compound & system & method & remark & result \\
\hline
OH-terminated amorphous SiO2 (4.1 OH nm⁻²) & reaction O-H* + Hf(MeCp)2Me(OMe) → O-Hf(MeCp)2(OMe)* + CH4 (Hf(MeCp)2Me(OMe) = methoxo(methyl)bis(methylcyclopentadienyl)hafnium) at a full inhibitor layer of trimethoxy(propyl)silane (bound by Si(nPr)(OMe)3 + H* → SiC5H13O2* + CH4O; 2.8 per nm²), less one molecule per cell,, at a gas pressure of 10 Pa, in a 1.45 nm² simulation cell & transition-state theory on r2SCAN+rVV10 & not checked against measurements; a spectator ligand has slipped on or left its metal; an unconfirmed saddle; one patch of a glass that a learned potential made; the separated products may be too high; the slab has a lower form; with estimated vibrations & base-10 logarithm of the per-site net rate in s⁻¹ at 150 °C, assuming no competing reactions -5.7; base-10 logarithm of the per-site net rate in s⁻¹ at 250 °C, assuming no competing reactions -5.2; base-10 logarithm of the per-site net rate in s⁻¹ at 350 °C, assuming no competing reactions -4.8 \\
bare Ru(0001) & reaction MoCl5 → MoCl5* (between the inhibitors) at a full inhibitor layer of butanal (bound by butanal → C4H7O* + ½ H2; 3.8 per nm²), 1.57 nm² cell, gas at 10 Pa & transition-state theory on optB88-vdW//r2SCAN+rVV10 & not checked against measurements; from a constrained structure, not a true saddle; the adsorbed precursor is ionized, so this holds only at about one per cell; the product can fall back, so it assumes a further step that takes 1 s; the top may be a constrained point on the way into the layer; with estimated vibrations & base-10 logarithm of the per-site net rate in s⁻¹ at 250 °C, assuming no competing reactions 3.7; base-10 logarithm of the per-site net rate in s⁻¹ at 400 °C, assuming no competing reactions -0.2; base-10 logarithm of the per-site net rate in s⁻¹ at 550 °C, assuming no competing reactions -2.7 \\